| Crystal | System | Theory | Remark | Mean Born effective charge of O along a [e] | Mean Born effective charge of O along b [e] | Mean Born effective charge of O along c [e] |
|---|---|---|---|---|---|---|
| (001)-oriented rock-salt MgO/ZnO superlattice | repeated bilayers of 2 and 1 cation planes, free of stress, I4/mmm symmetry, pseudocubic axes chosen so that a ≤ b | PBEsol on r2SCAN+rVV10 geometries | not checked against measurements | -2.11 | -2.11 | -2.10 |
| perovskite BaZrO3 with 1 Ga for Zr and 1 Nb for Zr in 8 formula units | lowest arrangement found, stress-free, space group C2/m, pseudocubic axes a ≤ b ≤ c | PBEsol on r2SCAN+rVV10 geometries | not checked against measurements; its symmetry isn't settled | -2.92 | -2.92 | -2.92 |
| perovskite SrZrO3 with 1 Bi for Sr and 1 K for Sr in 8 formula units | lowest arrangement found, stress-free, space group P1, pseudocubic axes a ≤ b ≤ c | PBEsol on r2SCAN+rVV10 geometries | not checked against measurements; functionals give different space groups | -2.84 | -2.81 | -2.84 |
| perovskite SrHfO3 with 1 La for Sr and 1 Na for Sr in 8 formula units | lowest arrangement found, stress-free, space group Pm, pseudocubic axes a ≤ b ≤ c | PBEsol on r2SCAN+rVV10 geometries | not checked against measurements | -2.73 | -2.73 | -2.75 |
| Y_Mg + V_Mg co-doped rocksalt MgO (4 and 2 per 16 f.u.) | lowest-energy configuration found, zero stress, space group C2, pseudocubic axes with a ≤ b ≤ c | PBEsol on r2SCAN+rVV10 geometries | not checked against measurements | -2.19 | -2.19 | -2.19 |